In2Se (space group Cmcm), (001)-oriented surface, 9.0 Å thick film
functional: DFT-r2SCAN
work function: 3.95 eV

CaCu2O2 (space group I41/amd)
functional: DFT-PBEsol
computed band gap: 1.32 eV

TiAl3-type VPt3, (100)-oriented surface, 5.8 Å thick film
functional: vdW-DF-cx
remark: doubtful: it includes the strain energy of another functional's geometry
surface energy: 2.93 J/m2

MgZn4S4Se (space group Imm2)
functional: DFT-r2SCAN
lattice constant a: 3.886 Å
lattice constant b: 3.886 Å
lattice constant c: 27.52 Å